{"compound": "OH-terminated amorphous SiO₂ (4.1 OH nm⁻²)", "system": "band of the bend of OH bonded to Si (mixed with the Si-O stretch of OH bonded to Si; motion of the slab's own bonds; the higher in wavenumber of 2 such; 2 modes per cell) at the reacting site before the step O-H* + O-SiCl3* → (O)2SiCl2* + HCl (earlier: SiCl4 binds at O-H and loses Cl as HCl), 1.5 nm² supercell", "method": "GGA-PBEsol", "remark": "such values missed their lab check in r2SCAN+rVV10; one small patch, and a learned potential made the glass", "mean harmonic wavenumber weighted by IR intensity [cm-1]": 1034}
{"compound": "beta-silicon nitride", "space_group": "P6₃/m", "system": "phosphorus-carbon pair (P_Si–C_Si), charge +1, Cs symmetry, local vibrational mode: the highest of 5, mainly a stretch of N-C", "method": "PBEsol at r2SCAN's lattice", "vibrational frequency in the harmonic approximation [cm-1]": 1279}
{"compound": "otherwise Cl-covered Si(001)-2×1", "system": "band of the antisymmetric As-Cl stretch of Cl bonded to As (one mode per cell) at the reacting site after the step AsCl3(g) → AsCl2* + Cl* (at the two atoms of one dimer (bare Si and bare Si)), 2.4 nm² cell", "method": "GGA-PBEsol", "remark": "the product may have lower forms", "vibrational frequency in the harmonic approximation [cm-1]": 374}
{"compound": "clean Ru(0001) surface", "system": "band of the up-and-down vibration of H bonded to three Ru (one mode per cell) at the reacting site after the step NH3 → NH2* + H* (NH3 dissociates at a bond to H), 1.0 nm² supercell", "method": "rev-vdW-DF2", "remark": "such values missed their lab check in r2SCAN+rVV10; the product may have lower forms", "vibrational frequency in the harmonic approximation [cm-1]": 1107}
{"compound": "4H-SiC", "space_group": "P63mc", "system": "Mg on Si's site next to interstitial H, 4H polytype, charge 0, C1 but nearly Cs symmetry, local vibrational mode: the highest of 3, mainly a stretch of C-H", "method": "HSE06 at r2SCAN's lattice", "remark": "rough, as the stretch pulls hard on its neighbours", "harmonic wavenumber for a supercell of 96 lattice sites with single-k-point sampling [cm-1]": 3158}
{"compound": "hydroxyl-terminated monoclinic HfO₂(1̄11) with 2.3 terminal and 2.3 bridged OH per nm²", "system": "band of the antisymmetric C-H stretch of CH3 bonded to C (2 modes per cell) at the reacting site after the step OH* + EtSH → SEt* + H2O, 1.3 nm² supercell", "method": "GGA-PBEsol", "remark": "such values missed their lab check in r2SCAN+rVV10; the product may have lower forms", "mean harmonic wavenumber weighted by IR intensity [cm-1]": 3011}
{"compound": "alpha-aluminum oxide", "space_group": "R3̄c", "system": "yttrium-carbon pair (Y_Al–C_Al), charge +1, C1 symmetry, local vibrational mode: the highest of 3", "method": "PBEsol at r2SCAN's lattice", "remark": "its lab check passed, but had no case like this", "vibrational frequency in the harmonic approximation [cm-1]": 1417}
{"compound": "bare AlN(10-10)", "system": "band of the antisymmetric Si-C stretch of CH3 bonded to Si (mixed with the rock of CH3 bonded to Si; one mode per cell) at the reacting site after the step SiMe3(NMe2) → SiMe3* + NMe2*, 0.9 nm² supercell", "method": "r2SCAN+rVV10", "remark": "the product may have lower forms", "vibrational frequency in the harmonic approximation [cm-1]": 706}
{"compound": "fully passivated Ge(100)-2×1 with one OH on each dimer atom along one side of the row and one H on each along the other", "system": "band of the C-C stretch of CH3 bonded to C (mixed with the N-C stretch of CH3 bonded to N; rock of CH3 bonded to C; the lower in wavenumber of 2 such; one mode per cell) at the reacting site after the step O-H* + Hf(NEtMe)4 → O-Hf(NEtMe)3* + HNEtMe, 1.3 nm² supercell", "method": "GGA-PBEsol", "remark": "the product may have lower forms", "vibrational frequency in the harmonic approximation [cm-1]": 991}